When the (010) facet of Au₂Al [Cmc2₁, orthorhombic] (8.8 Å slab) is calculated with r²SCAN, the work function is 4.67 eV.
When the (010) facet of Ag₂GeS₂Te [Imm2, orthorhombic] (17.8 Å slab) is calculated with r2SCAN+D3(BJ), the surface energy is 0.42 J/m2.